First-principles data

* Co at the Σ5 (310)[001] symmetric tilt grain boundary in fcc Cu, substituting for Cu 1.1 Å from the boundary plane, one solute atom per 0.81 nm²: r²SCAN (remark: this method missed its lab check) E_seg vs. substitutional solute in bulk Cu (E_seg < 0: segregation favored) 0.11 eV